formula	symmetry	system	functional	calculated max. energy gap near E_F [eV]	calculated energy gap between occupied and unoccupied states [eV]
TlSnBr3	Cmcm	Cl substituting for Br (4-fold site), 1 in 18	HSE	2.492	2.492
HgZnS2	Pm	-	r²SCANh	1.350	1.350
TlRbS5	Cm, No. 8	Va_Tl[0], supercell of 28 atoms	r²SCAN	1.569	0.161
AlGa5Sb6	Pmm2, No. 25	O_i[0], supercell of 24 atoms	PBEsol+D3(BJ)	0.220	0.220